compound, space group, case, functional, solution energy of Y relative to its pure element [eV], Y solution enthalpy at saturation [eV], Y-induced volume change per dopant atom [Å^3]
MoPt3Si4, Pnma, dilute Y impurity, r²SCAN, 0.03, 3.08, 13.1
ZrMoN, P4/nmm, dilute Y impurity, r²SCAN, -2.02, 0.75, 4.3